Calculated properties

1. orthorhombic Cs₃As (Cmcm, orthorhombic): DFT-r2SCAN crystallographic density Dx 4.48 g/cm^3, formation energy with respect to competing phases 16 meV per atom, E_coh per atom 1.63 eV/atom
2. monoclinic Th₂Fe₂Si₂C (C2/m, monoclinic): DFT-r2SCAN crystallographic density Dx 8.85 g/cm^3, formation energy with respect to competing phases -26 meV per atom, E_coh per atom 5.99 eV/atom, DOS at EF 0.55 per eV per atom